Simulation summary

an S vacancy with added 2 F near the interface of amorphous HfO2 on monolayer MoS2, 1.5 Å into the monolayer MoS2 from interface 1 by r2SCAN+rVV10 (remark: one site in one model; one charge is only metastable; includes a wider rearrangement of the stack; the same calculation in HSE06 missed its lab check) -> trap level E_t(+1/0) measured from E_V of the MoS₂ monolayer -1.05 eV
pristine Mo(110), band of the up-and-down vibration of H bonded to three Mo (mixed with the in-plane vibration of H bonded to three Mo; one mode per cell) at the reacting site after the step SiHMe3 → SiMe3* + H*, slab model with a cell area of 1.1 nm² by rev-vdW-DF2 (remark: not checked against measurements; the product may have lower forms) -> infrared intensity per cell for polarization perpendicular to the surface 0.2 km/mol